With r²SCAN, we obtain for rhombohedral SrPd₆Al₁₂ in R3̄m a ΔHf of -0.63 eV atom⁻¹.
Calculations on monoclinic TlPbVO₅ in C2/c with r²SCAN yield a ΔHf of -1.75 eV atom⁻¹.